Crystal  Space group  Case  Method  Volume change [%]
HfRhGe  P-62m  at 6 GPa  DFT-r2SCAN  -2.855
Ba3ZrSn2O9  P4/mmm  at 6 GPa  DFT-PBEsol  -3.506